Calculated properties

solid Co(C12H28NSi2)2 (C12H28NSi2 has SMILES CC(C)(C)C(=C[Si](C)(C)C)[N-][Si](C)(C)C), molecular crystal, space group C2/c, 2 formula units per primitive cell; r2SCAN+rVV10//rev-vdW-DF2 (remark: the same calculation in rev-vdW-DF2 missed its lab check on differences between like compounds); static energy of sublimation ΔE_sub, phonons and molecular vibrations excluded: 148.3 kJ/mol; ΔH_subl at 298 K (est., static energy less 2RT): 143.3 kJ/mol
the reaction COOH* → CO2* + H* on Al-terminated D023-ZrAl3(110); RPBE//rev-vdW-DF2 (remark: not checked against measurements); reaction energy with each species adsorbed separately: 0.13 eV
cubic Y2O3 [Ia-3], Fe on Y's site, charge -2, spin 3/2, on the Y site with 6 O at a mean 2.28 Å, about C1 symmetry, nucleus: O with 4 Y at 2.23 to 2.29 Å, 3.57 Å from the atom with the most spin; r2SCAN on HSE06 geometries; C_Q(¹⁷O): -0.84 MHz; Voronoi spin population of the atom: -0.022 electrons
Si2Cl6 adsorbed on Si-terminated CoSi2(111) precovered with 2.7 Me-amd per nm², 1.49 nm² cell, Me-amd: N,N'-dimethylacetamidinate; RPBE//rev-vdW-DF2 (remark: the same calculation in rev-vdW-DF2 missed its lab check on clean surfaces; the layer has a lower arrangement that the search missed; the clean surface's cell may differ in width); ΔΔE_ads vs. clean surface (positive = weaker binding): 0.35 eV
In2O3 (amorphous), In atom (bonded to 6 O; 3.67 Å from the defect) at an O vacancy (charge 0; the missing O was bonded to 4 In; nearest metals In at 1.7 Å, In at 2.0 Å, In at 2.3 Å, In at 2.7 Å and In at 3.4 Å); LAK on r2SCAN geometries (remark: such values missed their lab check, which had only other elements; a learned potential made the glass); C_Q(¹¹⁵In): 130 MHz
the reaction CH3OH* → CH3* + OH* on Al/Ru-terminated RuAl(110); harmonic transition-state theory on RPBE//rev-vdW-DF2 (remark: the path may rise further; only an estimate, as no saddle converged); log10 of the forward rate constant in s⁻¹ at 200 °C: 2.5; log10 of the forward rate constant in s⁻¹ at 300 °C: 4.1; log10 of the forward rate constant in s⁻¹ at 400 °C: 5.2; log10 k_b (s⁻¹ per site, unit coverages) at 300 °C: -2.0; log10 of the reactive sticking probability at 300 °C: -11.1
WPt2 [Immm]; r2SCAN + Boltzmann transport (remark: this method missed its lab check); electron-phonon resistivity at 673 K along [100]: 20.7 μΩ·cm; b-axis phonon-limited resistivity at 673 K: 43.6 μΩ·cm; c-axis phonon-limited resistivity at 673 K: 82.6 μΩ·cm; average electrical resistivity over crystal directions at 673 K, phonon scattering only: 36.0 μΩ·cm
an N dangling bond (backed by two Si and one Ga) with Se in place of the N near the interface of Si3N4 on the polar faces of Al0.25Ga0.75N, 1.4 Å into the amorphous Si3N4 from interface 1, the metal face, (0001), of Al0.25Ga0.75N against Si3N4; HSE06 hybrid DFT (remark: one site in one model; this method missed its lab check); 14N isotropic hyperfine interaction at the main spin-bearing atom, charge state +1: 29.9 MHz
In-Ga-Zn oxide (amorphous, 2:3:1 metal atomic ratio), O atom (bonded to 2 In and 1 Ga; to 1 In and 2 Ga without the defect; 3.99 Å from the defect) at an O vacancy (charge +2; the missing O was bonded to 2 In, 1 Ga and 1 Zn; nearest metals In at 2.1 Å, Ga at 2.2 Å, In at 2.3 Å, Zn at 2.6 Å and In at 3.2 Å); HSE06 on r2SCAN geometries (remark: such values missed their lab check; a learned potential made the glass); ¹⁷O quadrupolar coupling constant C_Q: 6.46 MHz
cleavage of SiCl4* into SiCl3* + Cl* on a δ-Ni2Si(100) slab (cell axes b < a < c) terminated by Ni and pre-covered by 13.4 Si per nm², 1.05 nm² cell; harmonic transition-state theory on RPBE//rev-vdW-DF2 (remark: the saddle is mainly another motion than the bond's breaking; the reactant is unbound in this method, so this means little); log10 of the forward rate constant in s⁻¹ at 200 °C: 3.8; log10 of the forward rate constant in s⁻¹ at 300 °C: 5.3; log10 of the forward rate constant in s⁻¹ at 400 °C: 6.3
Ta4Pd3Te16 [C2/m], r2SCAN structure, axes b < c < a; r2SCAN + spin-orbit coupling + Boltzmann transport with a constant relaxation time (remark: the same calculation in r2SCAN missed its lab check on Hall coefficients for a constant mean free path; without dispersion, so weakly bound layers or chains may lie too far apart; the mean Hall coefficient's sign depends on the scattering that is assumed; may not be converged; so anisotropic that a polycrystal's value can lie far from the mean); ordinary Hall coefficient R_0 in the weak-field limit at 295 K, averaged over directions (negative for electron-like carriers): -1.66 ×10⁻¹⁰ m³/C
theta-Al2O3, Mg–Si complex (Mg_Al–Si_Al), charge -1, spin 1/2, on the Al site with 4 O at a mean 1.77 Å and the Al site with 6 O at a mean 1.93 Å, about C1 symmetry, nucleus: O with 1 Si at 1.71 Å and 2 Al at 1.82 to 1.84 Å, 1.71 Å from the atom with the most spin; r2SCAN on HSE06 geometries (remark: this charge is never the stable one); C_Q(¹⁷O): 3.66 MHz; Voronoi spin population of the atom: 0.104 electrons
Si(110) with a monolayer of H (one on each outermost Si atom), etch step (*Si)(*SiH)2SiCl + HF(g) → (*Si)(*SiH)SiClF + *SiH2 (HF breaking the Si-Si chain bond), 1.25 nm² cell; r2SCAN+rVV10; Si-F distance at the transition state (a bond that the reaction forms): 1.94 Å; Si-H distance at the transition state (a bond that the reaction forms): 1.69 Å; scissile F–H bond length in the transition structure: 1.31 angstrom; scissile Si–Si bond length in the transition-state geometry: 2.66 angstrom; lower limit for the imaginary reaction-coordinate frequency of the activated complex: 881 cm⁻¹
gaseous AlH2(OMe), name: dihydrido(methoxo)aluminium; binary-encounter-Bethe (BEB) theory on G0W0 levels//ωB97X-D3(BJ) (remark: not checked against measurements); electron kinetic energy at the ionisation cross-section peak (E_peak): 72 eV
(Ca, Mo)-codoped t-ZrO2 (P42/nmc) with dopants on 6.25% and 6.25% of cation sites, respectively, stress-free, one quasi-random Zr28Ca2Mo2O64 cell; r2SCAN meta-GGA (remark: not checked against measurements; the tetragonal cell is distorted, and is tetragonal only on average); mean optical dielectric constant: 5.07
aqueous acid attack by H3O⁺ on cluster-modeled AlN (AlCl2(H2O)-NH2) with hydrolytic Al-N bond rupture, 3 further explicit waters, etchant at 1 mol/L, hydrolysis; PBE0-D3(BJ)/SMD//B3LYP-D4 (remark: this method missed its lab check; the metal has fewer neighbors than in many solids, so may react far more easily than its film; the metal may hold too few waters; ωB97M-V's barriers on metals are below measured ones); effective activation Gibbs energy at 25 °C (maximum rise above the lowest preceding minimum, reactants included): 57.5 kJ/mol; common logarithm of the transition-state theory (TST) rate per bond per second in 1 molar etchant at 25 °C: 2.7